Q: What does RPBE ΔSCF on r2SCAN+rVV10 geometries give for a surface Ru atom (bonded to H and 9 Ru, and to C of the adsorbate; 0.1 Å above the adsorbate-free surface's top heavy atom) beside reacted Hf(MeCp)2Me(OMe) (split into C13H17HfO (on Ru) and CH3 (on Ru)) on bare Ru(0001) (coverage 0.63 per nm²) (remark: its lab check passed, but had no case like this; other products may be lower)?
A: The core-level Ru 3d5/2 binding energy (from the Fermi level, calibrated to one measured line) is 279.68 eV and the core-level Ru 3d5/2 binding-energy shift (relative to the substrate's own line) is -0.32 eV.

Task: estimate the r2SCAN ΔSCF on r2SCAN+rVV10 geometries result for a surface Ru atom (bonded to 6 Al and 4 Ru, and to Al of the adsorbate; level with the adsorbate-free surface's top heavy atom) beside reacted AlCl3 (split into AlCl2 (on Ru) and Cl (on Al and Ru)) on bare RuAl(110) (coverage 1.00 per nm²) (remark: its lab check passed, but had no case like this; its calibration, in a metal, may not carry over; other products may be lower).
Answer: core-level Ru 3d5/2 binding energy (from the Fermi level, calibrated to one measured line) 278.72 eV

Q: What does PBEsol ΔSCF on r2SCAN+rVV10 geometries give for a Ru atom (in C14H17Ru; bonded to 10 C) of the adsorbed product of the step Ru(EtCp)2 → C14H17Ru* + H* (Ru(EtCp)2 dissociates at a C-H bond of an ethyl's CH3) on Ir(111), with a quarter layer of O in fcc hollows (2×2) (coverage 0.98 per nm²) (remark: its lab check passed, but had no case like this; its calibration, in a metal, may not carry over; the product may have lower forms; less sure for a transition metal in a compound)?
A: The core-level Ru 3d5/2 binding energy (from the Fermi level, calibrated to one measured line) is 279.83 eV.